{"compound": "CH4 molecule adsorbed on an amorphous Si2N2O surface bearing 1.7 NH2, 3.4 OH and 3.4 NH per square nanometer", "system": "coverage 0.85 per nm², intact", "method": "r²SCAN+rVV10", "remark": "one small patch, and a learned potential made the glass; the surface is metastable, as it has a lower form", "total Bader charge summed over the adsorbate atoms, net of nuclear charge [e]": 0.00, "vacuum level shift ΔE_vac due to adsorption [eV]": -0.02}
{"compound": "iPrOH adsorbed on bare α-Al2O3(0001)", "system": "coverage 0.73 per nm², intact", "method": "r²SCAN+rVV10", "total Bader charge summed over the adsorbate atoms, net of nuclear charge [e]": 0.01, "vacuum level shift ΔE_vac due to adsorption [eV]": -0.67}
{"compound": "pyridine adsorbed on Si(111), with one CH3 on each top Si atom", "system": "coverage 0.87 per nm², intact", "method": "r²SCAN+rVV10", "total Bader charge summed over the adsorbate atoms, net of nuclear charge [e]": 0.01, "vacuum level shift ΔE_vac due to adsorption [eV]": -0.12}
{"compound": "RuCl(CO) adsorbed on Al-terminated RuAl(100) precovered with 5.6 I per nm²", "system": "1.07 nm² cell", "method": "rev-vdW-DF2", "q_Bader(ads) [e]": -1.32, "work function change upon adsorption, ΔΦ [eV]": 0.12, "maximum harmonic vibrational wavenumber of the adsorbate [1/cm]": 1680}
{"compound": "Ru(CH2C(CH)CH2)(CO)3/Ru(10-11) adsorption system", "method": "rev-vdW-DF2", "q_Bader(ads) [e]": -1.30, "change in work function due to adsorption of one adsorbate per 1.59 nm² [eV]": 0.12, "maximum harmonic vibrational wavenumber of the adsorbate [1/cm]": 3048}
{"compound": "PEt3 adsorbed on bare Cu(111)", "system": "coverage 0.67 per nm², intact", "method": "r²SCAN+rVV10", "total Bader charge summed over the adsorbate atoms, net of nuclear charge [e]": 0.21, "adsorption-induced work function change [eV]": -1.10}
{"compound": "EtOH adsorbed on bare MgO(100)", "system": "coverage 0.71 per nm², intact", "method": "r²SCAN+rVV10", "total Bader charge summed over the adsorbate atoms, net of nuclear charge [e]": -0.08, "vacuum level shift ΔE_vac due to adsorption [eV]": -0.11}
{"compound": "adsorbed CHCHCC(C)O on Ir(211)", "method": "rev-vdW-DF2", "q_Bader(ads) [e]": -0.82, "change in work function due to adsorption of one adsorbate per 1.09 nm² [eV]": 0.10, "maximum harmonic vibrational wavenumber of the adsorbate [1/cm]": 3026}
{"compound": "adsorbed Pt(CH3)3 on Pt(111)", "method": "rev-vdW-DF2", "q_Bader(ads) [e]": 0.37, "change in work function due to adsorption of one adsorbate per 1.29 nm² [eV]": -0.77, "maximum harmonic vibrational wavenumber of the adsorbate [1/cm]": 3053}
{"compound": "N2H4 on O-precovered Mo(110) (6.2 O/nm²)", "system": "1.12 nm² cell", "method": "rev-vdW-DF2", "q_Bader(ads) [e]": 0.14, "work function change upon adsorption, ΔΦ [eV]": -1.21, "maximum harmonic vibrational wavenumber of the adsorbate [1/cm]": 3383}
{"compound": "BCl3 adsorbed on a free monolayer of MoS2, with one top S in 16 missing", "system": "coverage 0.72 per nm², intact", "method": "r²SCAN+rVV10", "total Bader charge summed over the adsorbate atoms, net of nuclear charge [e]": -0.01, "vacuum level shift ΔE_vac due to adsorption [eV]": -0.02}
{"compound": "adsorbed BH3 on TMS-capped α-cristobalite SiO2(101), 2.4 O-TMS/nm² and 2.4 OH/nm²", "system": "coverage 0.61 per nm², intact", "method": "r²SCAN+rVV10", "remark": "distant slab atoms move, so it may depend on the cell's size; one of several forms of this termination; at best metastable, as a reacted form is lower in r2SCAN+rVV10", "total Bader charge summed over the adsorbate atoms, net of nuclear charge [e]": -0.02, "vacuum level shift ΔE_vac due to adsorption [eV]": 0.26}
{"compound": "CH3CH2O on CO-precovered Rh(111) (9.9 CO/nm²)", "system": "1.01 nm² cell", "method": "rev-vdW-DF2", "q_Bader(ads) [e]": -0.27, "work function change upon adsorption, ΔΦ [eV]": -0.69, "maximum harmonic vibrational wavenumber of the adsorbate [1/cm]": 3071}
{"compound": "SiHI adsorbed on the Si-terminated (112) surface of tetragonal MoSi2", "method": "rev-vdW-DF2", "q_Bader(ads) [e]": 0.00, "change in work function due to adsorption of one adsorbate per 1.24 nm² [eV]": 0.18, "maximum harmonic vibrational wavenumber of the adsorbate [1/cm]": 2110}
{"compound": "N(CH3)2 on Al-terminated Al3Ta(110)", "method": "rev-vdW-DF2", "q_Bader(ads) [e]": -0.92, "change in work function due to adsorption of one adsorbate per 1.4 nm² [eV]": -0.26, "maximum harmonic vibrational wavenumber of the adsorbate [1/cm]": 2997}
{"compound": "SiH4 on clean monoclinic ZrO2(-111)", "system": "coverage 0.75 per nm², intact", "method": "r²SCAN+rVV10", "remark": "at best metastable, as a reacted form is lower in r2SCAN+rVV10", "total Bader charge summed over the adsorbate atoms, net of nuclear charge [e]": 0.17, "vacuum level shift ΔE_vac due to adsorption [eV]": 0.33}